Calculated properties

At the DFT-r2SCAN level, Mg₂Pt₃Ge (R3̄m, No. 166) shows a reflectance at a wavelength of 450 nm of 58 %, a reflectance at a wavelength of 550 nm of 63 %, a reflectance at a wavelength of 633 nm of 61 % and a reflectance at a wavelength of 650 nm of 62 %.
At the DFT-r2SCAN level, Ti (P6/mmm) shows a reflectance at a wavelength of 450 nm of 55 %, a reflectance at a wavelength of 550 nm of 58 %, a reflectance at a wavelength of 633 nm of 60 % and a reflectance at a wavelength of 650 nm of 60 %.
According to DFT-r2SCAN, YSc₂Zn₂ (Cmcm, No. 63) has a reflectance at a wavelength of 450 nm of 48 %, a reflectance at a wavelength of 550 nm of 51 %, a reflectance at a wavelength of 633 nm of 51 % and a reflectance at a wavelength of 650 nm of 52 %.
According to DFT-r2SCAN, BaAg5Sn2 (Immm) has a reflectance at a wavelength of 450 nm of 45 %, a reflectance at a wavelength of 550 nm of 59 %, a reflectance at a wavelength of 633 nm of 62 % and a reflectance at a wavelength of 650 nm of 62 %.
At the DFT-r2SCAN level, V₂PdC (R3̄m, No. 166) shows a reflectance at a wavelength of 450 nm of 57 %, a reflectance at a wavelength of 550 nm of 55 %, a reflectance at a wavelength of 633 nm of 62 % and a reflectance at a wavelength of 650 nm of 62 %.
At the DFT-r2SCAN level, Y2Pt2Ga (C2/c) shows a reflectance at a wavelength of 450 nm of 43 %, a reflectance at a wavelength of 550 nm of 52 %, a reflectance at a wavelength of 633 nm of 59 % and a reflectance at a wavelength of 650 nm of 59 %.
At the DFT-r2SCAN level, Pd₄Pt₅Zn₂ (C2/m, No. 12) shows a reflectance at a wavelength of 450 nm of 62 %, a reflectance at a wavelength of 550 nm of 66 %, a reflectance at a wavelength of 633 nm of 70 % and a reflectance at a wavelength of 650 nm of 71 %.
At the DFT-r2SCAN level, Ca₂Pt₂ZnAl (Ibam, No. 72) shows a reflectance at a wavelength of 450 nm of 53 %, a reflectance at a wavelength of 550 nm of 68 %, a reflectance at a wavelength of 633 nm of 70 % and a reflectance at a wavelength of 650 nm of 70 %.